Computed values

InGaZnO4 (amorphous, quench rate = 270 K/ps), O atom (bonded to 2 In and 1 Zn; to 3 In and 1 Zn without the defect; 3.87 Å from the defect) at interstitial H (charge -1; as a hydroxyl; nearest metals Ga at 2.5 Å, Ga at 2.6 Å, Zn at 2.6 Å, In at 2.7 Å and Ga at 2.8 Å) | LAK on r2SCAN geometries (remark: such values missed their lab check; a learned potential made the glass; it may ionize in a larger cell; metals trap two of the electrons, and in HSE06 such forms are almost never as stable as charge +1; includes a lasting rearrangement of the glass) | ¹⁷O C_Q 4.03 MHz